{"formula": "the aqueous equilibrium [Fe(H2O)6]³⁺ + C6H8N3O2⁻ ⇌ [Fe(C6H9N3O2)(OH)(H2O)3]²⁺ + 2 H2O", "case": "ligand, in any protonation state: L-histidinate", "xc": "r2SCAN-D4/SMD//B3LYP-D4 with 12 explicit outer waters", "remark": "the same calculation in ωB97M-V/SMD missed its lab check; the method's mean absolute error on like measurements is 2.9 log units", "lg K for complex formation at 25 °C": 13.4}
{"formula": "aqueous-phase ligand exchange equilibrium [Rh(H2O)6]³⁺ + C3H4N2 ⇄ [Rh(C3H4N2)(H2O)5]³⁺ + H2O", "case": "ligand, in any protonation state: pyrazole", "xc": "ωB97M-V/SMD//B3LYP-D4 with 12 explicit outer waters plus a DLPNO-CCSD(T) correction found without them", "remark": "the same calculation in ωB97M-V/SMD missed its lab check; the method's mean absolute error on like measurements is 2.3 log units", "lg K for complex formation at 25 °C": 12.1}
{"formula": "aqueous equilibrium [Bi(H2O)8]³⁺ + C10H12N2O8⁴⁻ ⇌ [Bi(C10H12N2O8)(H2O)2]⁻ + 6 H2O", "case": "ligand, in any protonation state: ethylenediaminetetraacetate", "xc": "ωB97M-V/SMD//B3LYP-D4 with no outer waters", "remark": "this method missed its lab check; the method's mean absolute error on like measurements is 9.3 log units", "lg K for complex formation at 25 °C": 58.0, "ΔG° of reaction at 25 °C [kJ mol⁻¹]": -330.8}
{"formula": "the aqueous equilibrium [Ag(C3H4N2)(H2O)2]⁺ + C3H4N2 ⇌ [Ag(C3H4N2)2]⁺ + 2 H2O", "case": "ligand, in any protonation state: pyrazole", "xc": "PBE0-D3(BJ)/SMD//B3LYP-D4 with 12 explicit outer waters", "remark": "the same calculation in ωB97M-V/SMD missed its lab check; the method's mean absolute error on like measurements is 3.3 log units", "lg K for complex formation at 25 °C": 4.1}
{"formula": "the aqueous equilibrium [Ge(H2O)4]²⁺ + F⁻ ⇌ [GeF(H2O)2]⁺ + 2 H2O", "xc": "PBE0-D3(BJ)/SMD//B3LYP-D4 with 12 explicit outer waters", "remark": "the same calculation in ωB97M-V/SMD missed its lab check; the method's mean absolute error on like measurements is 3.3 log units", "lg K for complex formation at 25 °C": 8.9}
{"formula": "reaction of [Cd(C2H3O2)(H2O)5]⁺ with C2H3O2⁻ in water yielding dissolved [Cd(C2H3O2)2(H2O)3] plus 2 H2O", "case": "ligand, in any protonation state: acetate", "xc": "ωB97M-V/SMD//B3LYP-D4 with 12 explicit outer waters", "remark": "this method missed its lab check; the method's mean absolute error on like measurements is 2.5 log units", "lg K for complex formation at 25 °C": 3.8, "ΔG° of reaction at 25 °C [kJ mol⁻¹]": -21.9}
{"formula": "[Ce(H3SiO4)(H2O)7]³⁺ + H3SiO4⁻ ⇌ [Ce(H3SiO4)2(H2O)6]²⁺ + H2O in water", "case": "ligand, in any protonation state: silicate", "xc": "PBE0-D3(BJ)/SMD//B3LYP-D4 with no outer waters", "remark": "the same calculation in ωB97M-V/SMD missed its lab check; the method's mean absolute error on like measurements is 10.0 log units", "lg K for complex formation at 25 °C": 21.2}
{"formula": "aqueous equilibrium [Sc(H2O)7]³⁺ + Br⁻ ⇌ [ScBr(H2O)5]²⁺ + 2 H2O", "xc": "ωB97M-V/SMD//B3LYP-D4 with 12 explicit outer waters plus a DLPNO-CCSD(T) correction found without them", "remark": "the same calculation in ωB97M-V/SMD missed its lab check; the method's mean absolute error on like measurements is 2.3 log units; a species may have a lower form", "lg K for complex formation at 25 °C": 2.3}
{"formula": "aqueous equilibrium [Sc(H2O)7]³⁺ + Cl⁻ ⇌ [ScCl(H2O)5]²⁺ + 2 H2O", "xc": "r2SCAN-D4/SMD//B3LYP-D4 with no outer waters", "remark": "the same calculation in ωB97M-V/SMD missed its lab check; the method's mean absolute error on like measurements is 10.1 log units", "lg K for complex formation at 25 °C": 10.2}
{"formula": "substitution of C2H3N3 for H2O in aqueous [Cd(C2H3N3)(H2O)5]²⁺ to form [Cd(C2H3N3)2(H2O)4]²⁺", "case": "ligand, in any protonation state: 1,2,4-triazole", "xc": "ωB97M-V/SMD//B3LYP-D4 with 12 explicit outer waters", "remark": "this method missed its lab check; the method's mean absolute error on like measurements is 2.5 log units", "lg K for complex formation at 25 °C": 2.1, "ΔG° of reaction at 25 °C [kJ mol⁻¹]": -11.9}
{"formula": "reaction [Bi(H3SiO4)(H2O)7]²⁺ + H3SiO4⁻ ⇌ [Bi(H3SiO4)2(H2O)3]⁺ + 4 H2O in aqueous solution", "case": "ligand, in any protonation state: silicate", "xc": "r2SCAN-D4/SMD//B3LYP-D4 with no outer waters", "remark": "the same calculation in ωB97M-V/SMD missed its lab check; the method's mean absolute error on like measurements is 10.1 log units", "lg K for complex formation at 25 °C": 17.2}
{"formula": "substitution of NH3 for H2O in aqueous [Ba(H2O)9]²⁺ to form [Ba(NH3)(H2O)8]²⁺", "xc": "ωB97M-V/SMD//B3LYP-D4 with no outer waters", "remark": "this method missed its lab check; the method's mean absolute error on like measurements is 9.3 log units", "lg K for complex formation at 25 °C": -0.2, "ΔG° of reaction at 25 °C [kJ mol⁻¹]": 1.0}
{"formula": "reaction [Co(H2O)6]²⁺ + C9H6NO⁻ ⇌ [Co(C9H6NO)(H2O)4]⁺ + 2 H2O in aqueous solution", "case": "ligand, in any protonation state: 8-hydroxyquinolinate", "xc": "ωB97M-V/SMD//B3LYP-D4 with 12 explicit outer waters", "remark": "this method missed its lab check; the method's mean absolute error on like measurements is 2.5 log units", "lg K for complex formation at 25 °C": 12.3, "ΔG° of reaction at 25 °C [kJ mol⁻¹]": -70.5}
{"formula": "[Ba(H2O)9]²⁺(aq) + Cl⁻(aq) ⇌ [BaCl(H2O)7]⁺(aq) + 2 H2O", "xc": "LC-ωPBE-D3(BJ)/SMD//B3LYP-D4 with no outer waters", "remark": "the same calculation in ωB97M-V/SMD missed its lab check; the method's mean absolute error on like measurements is 10.4 log units", "lg K for complex formation at 25 °C": 5.9}
{"formula": "complexation reaction [Ce(H2O)8]³⁺ + C4H5NO4²⁻ = [Ce(C4H5NO4)(H2O)6]⁺ + 2 H2O in water", "case": "ligand, in any protonation state: iminodiacetate", "xc": "ωB97M-V/SMD//B3LYP-D4 with no outer waters", "remark": "this method missed its lab check; the method's mean absolute error on like measurements is 9.3 log units; a structure keeps a stray imaginary mode", "lg K for complex formation at 25 °C": 17.0, "ΔG° of reaction at 25 °C [kJ mol⁻¹]": -96.8}
{"formula": "ligand substitution [In(H2PO4)2(H2O)4]⁺ + H2PO4⁻ → [In(H2PO4)3(H2O)3] + H2O in aqueous solution", "case": "ligand, in any protonation state: phosphate", "xc": "ωB97M-V/SMD//B3LYP-D4 with no outer waters", "remark": "this method missed its lab check; the method's mean absolute error on like measurements is 9.3 log units", "lg K for complex formation at 25 °C": 9.5, "ΔG° of reaction at 25 °C [kJ mol⁻¹]": -54.2}